Simulation summary

Within PET-OMat-S (machine-learned potential), the Co2 Cu1 Pt1 (1 1 0) surface (space group Pmmm) (4.2 Å thick layer) is found to have a specific surface energy of 1.64 J m⁻². Within PET-MAD-S 1.6 (machine-learned potential), the (100) surface of Ga2Al3Sb5 (space group C2) (4.8 Å film) is found to have a specific surface energy of 0.97 J m⁻².